## TaAl in Cmmm
PBEsol results
electron-phonon coupling constant λ: 0.250
conduction-electron mean free path at 300 K: 15.39 nm

## orthorhombic GaRhLa in Amm2
r2SCAN results
electron-phonon coupling constant λ: 0.882
conduction-electron mean free path at 300 K: 2.925 nm